First-principles data

Sr₃VPO₈ in R3m
functional: SevenNet-0 (machine-learned potential)
volume: 14 Å³/atom

SrHfNb₂O₈ in P-3m1
functional: PET-OMat-S (machine-learned potential)
volume: 18 Å³/atom

V₂MoTi in Immm
functional: DFT-HSE06
theoretical band gap: 0.0 eV

Sc₃Pd₂Mg₃Si in P-62m
functional: DFT-r2SCAN
remark: doubtful
DOS within ~0.2 eV of EF: 0.596 states/eV per atom